Simulation summary

hybrid DFT (HSE06) predicts that orthorhombic Pt5Ag (100) [Cmmm] (slab thickness = 7.9 Å) has a work function of 5.4 eV. DFT (r2SCAN) gives the (010) surface of FeSeO [P21/c] (10.3 Å film) a net magnetic moment of 1.1 μB per atom. DFT (r2SCAN) predicts that an Ag-for-Ni substitution in hexagonal SrNi2Zn3 [P6/mmm] (1/12 substitution) has a density of states within about 0.4 eV of the Fermi level of 0.486 states/eV per atom. DFT (r2SCAN) predicts that monoclinic LaMoO4 (010) [C2/c] (slab thickness = 5.7 Å) has an ionization potential of 3.6 eV. r2SCAN+D3(BJ) gives a Ga-for-Ge substitution in monoclinic SnHfGe2O7 [C2] (doped with 16.7% gallium) a net spin moment of the cell of 1 μB and a largest spin moment on one atom of 0.211 μB. DFT (r2SCAN) predicts that orthorhombic Sc7Co2S2 (010) [Imm2] (slab thickness = 6.8 Å) has a mean distance to the nearest neighbour of 2.485 Å, a distance between the film's outermost nuclei of 5.371 Å and a shortest distance between two atoms of 2.369 Å. DFT (r2SCAN) gives tetragonal AgCuTeO (100) [P4/nmm] (slab thickness = 11.3 Å) a mean distance to the nearest neighbour of 2.297 Å, a distance between the film's outermost nuclei of 10.76 Å and a shortest distance between two atoms of 1.876 Å. DFT (PBEsol) predicts that a Ru-for-Zn substitution in cubic ZnTe (1/16 substitution) has a substitution energy of 3.1 eV. BEEF-vdW gives a (10-10) film of Sc3Pt2Ga3 (about 12 Å thick (on the ordered crystal's own axes), with Pd for the outermost Pt) a computed band gap of 0.0 eV. hybrid DFT (HSE06) gives ZnCdMnNbO6 [P1] a bulk modulus of 145 GPa. DFT (r2SCAN) predicts that hexagonal Mg3YZn3 (0001) [P6_3/m] (slab thickness = 11.4 Å) has a surface energy of 1.1 J/m². LC-ωPBE predicts that a Rb-for-Cs substitution in rhombohedral CsGdS2 [R-3m] (1/7 substitution) has a computed widest gap near the Fermi level of 7.532 eV, a computed gap between filled and empty levels of 7.532 eV, a net spin moment of the cell of 49 μB and a largest spin moment on one atom of 6.987 μB. r2SCAN+rVV10 predicts that rhombohedral Sr2NiCu (11-20) [R3m] (slab thickness = 6.2 Å) has a computed band gap of 0.0 eV. DFT (r2SCAN) gives a neutral Mg vacancy in Mg2Pt5Au [Pbam] (32-atom cell, from the pure elements) a formation energy of 3.3 eV. OFR2 gives CoNi4Si10 [I4/m] (remark: doubtful: it includes the strain energy of another functional's geometry) a formation energy of -0.4 eV per atom. hybrid DFT (HSE06) predicts that monoclinic Sr2CaIn2As4 [C2/m] has a computed band gap of 0.9 eV.